DFT results

formula, system, theory, remark, result
reaction of adsorbed MoCl₄ with adsorbed B to give adsorbed MoCl₃ and adsorbed BCl on Mo(110) pre-covered with 23.2 B atoms per nm², in-plane cell area 1.12 nm², harmonic transition-state theory on optB88-vdW//rev-vdW-DF2, "the same calculation in rev-vdW-DF2 missed its lab check on clean surfaces' barriers; an adsorbed state may be short-lived; the barrier may be too high, as the path starts above the reactants' lowest state; may be too fast, as any rise to the separated fragments isn't counted", "log10 of the forward rate constant in s⁻¹ at 200 °C, per site at unit coverages 3.7; log10 of the forward rate constant in s⁻¹ at 300 °C, per site at unit coverages 5.4; log10 of the forward rate constant in s⁻¹ at 400 °C, per site at unit coverages 6.6"
the reaction CCHC* → CHC* + C* on Ru(0001) precovered with 3.9 O per nm², 1.02 nm² cell, harmonic transition-state theory on rev-vdW-DF2, "this method missed its lab check on clean surfaces' barriers; the barrier may be too high, as the path starts above the reactants' lowest state", "log₁₀ of the forward rate constant k_f (s⁻¹) at 200 °C 0.0; log₁₀ of the forward rate constant k_f (s⁻¹) at 300 °C 2.4; log₁₀ of the forward rate constant k_f (s⁻¹) at 400 °C 4.1; log10 of the reverse rate constant in s⁻¹ at 300 °C, per site at unit coverages 5.5"